DFT results

## HfO$_{2}$:La,H (P21/c monoclinic) with 6.25% cation-site La and 3.12% anion-site H, zero stress, one Hf$_{30}$La$_{2}$O$_{62}$H$_{2}$ special quasirandom structure (SQS)
r2SCAN+rVV10 results
Bader charge of La (average): 2.12 e
Bader charge of Hf (average): 2.71 e
Bader charge of O (average): -1.36 e
Bader charge of H (average): -0.63 e